the gas-phase addition MoO2Br2 + CH3OH → MoO(CH3O)(OH)Br2 was studied in ωB97M-V//ωB97X-D3(BJ) (remark: not checked against measurements), where its activation enthalpy at 298 K relative to the separated reactants on the singlet surface equals 68.9 kJ/mol.
Within ωB97M(2)//PBE0-D3(BJ), the gas-phase reaction Hf(MeCp)2Me(OMe) + HF → Hf(MeCp)MeF(OMe) + MeCpH (remark: not checked against measurements; the barrier from the reactants' complex may be much higher) is found to have an enthalpy of activation at 298 K (one step, relative to separated reactants) of 58.8 kJ/mol.
Within ωB97M-V//PBE0-D3(BJ), the gas-phase reaction SiH2Cl2 + HF → SiHFCl2 + H2 (remark: not checked against measurements; the barrier from the reactants' complex may be much higher) is found to have an enthalpy of activation at 298 K (one step, relative to separated reactants) of 122.5 kJ/mol, a ΔG‡ (298 K, 1 bar), one step, relative to separated reactants of 161 kJ/mol, a ΔG‡ (500 K, 1 bar), one step, relative to separated reactants of 188 kJ/mol and a ΔG‡ (700 K, 1 bar), one step, relative to separated reactants of 216 kJ/mol.
Within RPBE//PBE0-D3(BJ), the gas-phase reaction SiCl3OCH(CH3)2 → CH3CHCH2 + SiCl3OH (remark: the same calculation in ωB97M-V missed its lab check on main-group barriers) is found to have a ΔH‡(298 K), single step of 183.9 kJ/mol.
the gas-phase reaction Al(dmap)Cl2 → Al(CH3)Cl2 + CH3N(CH3)CH2CHO (dmap: 1-dimethylamino-2-propoxide) was studied in r2SCAN+rVV10//PBE0-D3(BJ) (remark: the same calculation in ωB97M-V missed its lab check on main-group barriers; the saddle lies below the separated products), where its ΔH‡(298 K), single step equals 269.0 kJ/mol.
the gas-phase reaction SiH3(NHEt) → SiH4 + HN=CHMe was studied in r2SCAN-D4//PBE0-D3(BJ) (remark: not checked against measurements), where its one-step activation enthalpy at 298 K equals 290.4 kJ/mol.
Within PBE0-D3(BJ), the gas-phase reaction TeH(CF3) → Te + CHF3 (remark: not checked against measurements; the products need a change of spin) is found to have a one-step activation enthalpy at 298 K of 201.2 kJ/mol and an activation entropy ΔS‡ at T = 298 K and p = 1 bar for a single step of -1 J/(mol K).
Within r2SCAN-D4//ωB97X-D3(BJ), the gas-phase oxygen transfer MoCp2 + N2O → MoOCp2 + N2 (remark: the same calculation in ωB97M-V missed its lab check on activation energies) is found to have a TS enthalpy relative to isolated reactants (triplet surface, T = 298 K) of -5.7 kJ/mol.
the gas-phase reaction Zr(vinyl)4 → ZrH(vinyl)3 + C2H2 was studied in ωB97M(2)//ωB97M-V (remark: not checked against measurements; the saddle lies below the separated products), where its one-step activation enthalpy at 298 K equals 152.2 kJ/mol.
the gas-phase reaction CH3CH2SH + SiF(OSiH3)3 → HF + Si(OSiH3)3(SCH2CH3) (second reactant: a molecular model of a fluoride; surface modeled: silica) was studied in PBE0-D3(BJ)//ωB97X-D3(BJ) (remark: not checked against measurements), where its activation enthalpy at 298 K relative to the separated reactants on the singlet surface equals 142.8 kJ/mol.
Within CCSD(T)//ωB97X-D3(BJ), the gas-phase conversion of WOCl4 to WOCl3I via protonolysis by HI with release of HCl (remark: the same calculation in ωB97M-V missed its lab check on activation energies; its basis overbinds saddles with such heavy atoms, so the barrier is probably too low) is found to have an activation enthalpy at 298 K relative to the separated reactants on the singlet surface of 39.9 kJ/mol.
the gas-phase protolysis Ir(MeCp)(chd) + HCl → Ir(chd)Cl + MeCpH (MeCpH: 1-methylcyclopentadiene, chd: 1,3-cyclohexadiene) was studied in ωB97M-V//ωB97X-D3(BJ) (remark: this method missed its lab check on activation energies), where its activation enthalpy at 298 K relative to the separated reactants on the singlet surface equals 117.5 kJ/mol.
Within ωB97M(2)//PBE0-D3(BJ), the gas-phase reaction ZnI2 + H2S → ZnI(SH) + HI (remark: not checked against measurements; the barrier from the reactants' complex may be much higher) is found to have an enthalpy of activation at 298 K (one step, relative to separated reactants) of 61.3 kJ/mol.
the gas-phase addition Ta((CH3)3CN)(N(CH3)2)3 + H2 → TaH((CH3)3CNH)(N(CH3)2)3 was studied in PW6B95-D3(BJ)//ωB97X-D3(BJ) (remark: not checked against measurements), where its activation enthalpy at 298 K relative to the separated reactants on the singlet surface equals 116.6 kJ/mol.
Within PBE0-D3(BJ), the gas-phase reaction SnMe3(tBu) → SnHMe3 + Me2C=CH2 (remark: not checked against measurements) is found to have a one-step activation enthalpy at 298 K of 321.3 kJ/mol and an activation entropy ΔS‡ at T = 298 K and p = 1 bar for a single step of 7 J/(mol K).
the gas-phase conversion of Ga(CH3)3 to Ga(CH3)2(OOH) via protonolysis by H2O2 with release of CH4 was studied in ωB97M-V//ωB97X-D3(BJ) (remark: this method missed its lab check on activation energies), where its activation enthalpy at 298 K relative to the separated reactants on the singlet surface equals 32.4 kJ/mol.
Within r2SCAN-D4//ωB97X-D3(BJ), the gas-phase reaction HfI4 + Si(OSiH3)3 → HfI3 + SiI(OSiH3)3 (second reactant: a molecular model of an E′ centre, which is a threefold Si with an unpaired electron; surface modeled: silica) (remark: not checked against measurements; the saddle lies below the separated products; another of the model's groups binds in the highest saddle, which may lie too low; strong spin-orbit coupling is left out) is found to have an enthalpy of activation at 298 K (doublet pathway, from separated reactants) of -5.0 kJ/mol.
Within r2SCAN-D4//PBE0-D3(BJ), the gas-phase reaction Ge(NMe2)4 + H2O → Ge(NMe2)3(OH) + HNMe2 (remark: not checked against measurements; the barrier from the reactants' complex may be much higher) is found to have an enthalpy of activation at 298 K (one step, relative to separated reactants) of 54.5 kJ/mol.
Within ωB97M(2)//PBE0-D3(BJ), the gas-phase reaction SiH3(NiPr2) → SiH3(NHiPr) + propene (remark: not checked against measurements) is found to have a one-step activation enthalpy at 298 K of 286.7 kJ/mol.
Within CCSD(T)//ωB97X-D3(BJ), MoO3 + CO → MoO2 + CO2 (O transfer, gas phase) (remark: the same calculation in ωB97M-V missed its lab check on activation energies; its basis overbinds saddles with such heavy atoms, so the barrier is probably too low) is found to have a TS enthalpy relative to isolated reactants (triplet surface, T = 298 K) of 167.3 kJ/mol.
Within PW6B95-D3(BJ)//ωB97X-D3(BJ), the gas-phase conversion of Al(C2H5)3 to Al(C2H5)2(SiH3) via silylation by SiH4 with release of C2H6 (remark: not checked against measurements) is found to have an activation enthalpy at 298 K relative to the separated reactants on the singlet surface of 106.5 kJ/mol.
the gas-phase abstraction Ru(dmpd)2 + CH3 → Ru(CH3C(CH2)CHC(CH2)CH2)(dmpd) + CH4 (dmpd: 2,4-dimethylpentadienyl) was studied in PW6B95-D3(BJ)//ωB97X-D3(BJ) (remark: the same calculation in ωB97M-V missed its lab check on activation energies), where its enthalpy of activation at 298 K (doublet pathway, from separated reactants) equals 30.9 kJ/mol.
the SiH2Cl + CH3Cl abstraction channel of the gas-phase SiH2Cl2 + CH3 reaction was studied in r2SCAN-D4//ωB97X-D3(BJ) (remark: the same calculation in ωB97M-V missed its lab check on activation energies), where its enthalpy of activation at 298 K (doublet pathway, from separated reactants) equals 121.4 kJ/mol.
the gas-phase protolysis MoO2Br2 + CH3CH(CH3)OH → MoO2(CH3CH(CH3)O)Br + HBr was studied in PW6B95-D3(BJ)//ωB97X-D3(BJ) (remark: the same calculation in ωB97M-V missed its lab check on activation energies), where its activation enthalpy at 298 K relative to the separated reactants on the singlet surface equals 27.4 kJ/mol.
the gas-phase reaction Ru(EtCp)(dmpd) + SiH(NH2)3 → RuH(dmpd) + Si(NH2)3(cyclo[C(CH2CH3)CHCHCHCH]) (second reactant: a molecular model of a hydride on nitride; surface modeled: silicon nitride; dmpd: 2,4-dimethylpentadienyl) was studied in r2SCAN-D4//ωB97X-D3(BJ) (remark: not checked against measurements; the saddle lies below the separated products; another of the model's groups binds in the highest saddle, which may lie too low), where its activation enthalpy at 298 K relative to the separated reactants on the singlet surface equals 159.7 kJ/mol.
Within ωB97M(2)//PBE0-D3(BJ), the gas-phase reaction Al(CH3CH(CH2)CH3)2Cl → AlH(CH3CH(CH2)CH3)Cl + CH3C(CH2)CH3 (remark: the same calculation in ωB97M-V missed its lab check on main-group barriers) is found to have a ΔH‡(298 K), single step of 115.9 kJ/mol.
Within PBE0-D3(BJ)//ωB97X-D3(BJ) (ωB97X-V for some structures), the gas-phase reaction Ru(cymene) + Si(NH2)4 → RuH(NHSi(NH2)3)(cymene) (second reactant: a molecular model of an amino group; surface modeled: silicon nitride; cymene: p-cymene) (remark: not checked against measurements; another of the model's groups binds in the highest saddle, which may lie too low) is found to have a TS enthalpy relative to isolated reactants (triplet surface, T = 298 K) of -9.2 kJ/mol.
the gas-phase reaction Mo(OtBu)6 + H2O → Mo(OH)(OtBu)5 + tBuOH was studied in ωB97M-V//PBE0-D3(BJ) (remark: not checked against measurements; the barrier from the reactants' complex may be much higher), where its enthalpy of activation at 298 K (one step, relative to separated reactants) equals 150.8 kJ/mol, its ΔG‡ (298 K, 1 bar), one step, relative to separated reactants equals 207 kJ/mol, its ΔG‡ (500 K, 1 bar), one step, relative to separated reactants equals 244 kJ/mol and its ΔG‡ (700 K, 1 bar), one step, relative to separated reactants equals 279 kJ/mol.
the gas-phase reaction Se(NMe2)2 + NH3 → Se(NH2)(NMe2) + HNMe2 was studied in ωB97M-V (remark: not checked against measurements; the barrier from the reactants' complex may be much higher), where its enthalpy of activation at 298 K (one step, relative to separated reactants) equals 140.3 kJ/mol, its ΔG‡ (298 K, 1 bar), one step, relative to separated reactants equals 188 kJ/mol, its ΔG‡ (500 K, 1 bar), one step, relative to separated reactants equals 220 kJ/mol, its ΔG‡ (700 K, 1 bar), one step, relative to separated reactants equals 252 kJ/mol and its ΔS‡ (298 K, 1 bar), one step, relative to separated reactants equals -160 J/(mol K).
the gas-phase reaction CH3CH(CH3)CHC(CH3)CH3 → Hdmpd + H2 (Hdmpd: 2,4-dimethyl-1,3-pentadiene) was studied in r2SCAN-D4//PBE0-D3(BJ) (remark: the same calculation in ωB97M-V missed its lab check on main-group barriers), where its ΔH‡(298 K), single step equals 238.0 kJ/mol.
the gas-phase reaction Zr(NMe2)3(StBu) → Zr(NMe2)3(SH) + Me2C=CH2 was studied in ωB97M(2)//ωB97M-V (remark: not checked against measurements), where its one-step activation enthalpy at 298 K equals 234.5 kJ/mol.
Within PW6B95-D3(BJ)//ωB97X-D3(BJ), PtCl2(CO) + N2O → PtOCl2(CO) + N2 (O transfer, gas phase) (remark: the same calculation in ωB97M-V missed its lab check on activation energies; strong spin-orbit coupling is left out) is found to have an activation enthalpy at 298 K relative to the separated reactants on the singlet surface of 114.6 kJ/mol.